Calculated properties

Task: estimate the r2SCAN+rVV10 result for a top Al atom (originally bonded to 6 F) carrying 3 Me2amd (the surface has 3 F fewer; Me2amd = N,N'-dimethylacetamidinate) on (01$\bar{1}$2) surface of α-AlF$_3$ at its hexacoordinate site (1.92 nm² supercell) (remark: a state may be metastable).
Answer: Bader net atomic charge (NAC) of Al 2.54 e, summed ligand Bader charge -2.30 e, distance the Al atom is displaced outwards 2.40 angstrom, shortest Al–surface bond length 1.90 angstrom and no. of Al-surface bonds left 1